According to r²SCAN, Re on Al's site in InAl7N8 (space group Cm) (an ordered alloy, on the 4b site with 4 N neighbours at a mean 1.90 Å) has a distance between Re and its nearest neighbor N in the +1 charge state of 1.95 Å, a displacement of Re from the lattice site in charge state +1 of 0.23 Å, a distance between Re and its nearest neighbor N in the 0 charge state of 2.02 Å, a displacement of Re from the lattice site in charge state 0 of 0.34 Å, a distance between Re and its nearest neighbor N in the -1 charge state of 2.10 Å and a displacement of Re from the lattice site in charge state -1 of 0.24 Å. According to r²SCAN, Re at the B position (ReB) in boron nitride (space group #216) (remark: this charge state isn't settled) has a distance between Re and its nearest neighbor N in the -1 charge state of 1.84 Å and a displacement of Re from the lattice site in charge state -1 of 0.19 Å.